formula, system, method, remark, mean energy of the majority-spin Ta d level in the conduction band (above the valence band edge) [eV], bottom of the majority-spin Ta d level in the conduction band (above the valence band edge) [eV], top of the majority-spin Ta d level in the conduction band (above the valence band edge) [eV], filling of the majority-spin Ta d level in the conduction band [%], share on Ta of the majority-spin Ta d level in the conduction band [%]
InGaZnO4 (R3m) with Ta on 25% of the Zn sites (3.1×10²¹ cm⁻³), "crystal with Ga and Zn in separate layers, periodic array of neutral dopants, at the undoped r2SCAN lattice, site symmetry m, no spin-orbit coupling", TASK on r²SCAN geometries, "not checked against measurements; another form is close in energy, and other methods may prefer it; dopant states pin the Fermi level, so the carrier count is an estimate; the valence band edge is ill-defined", 4.14, 3.54, 5.19, 80, 63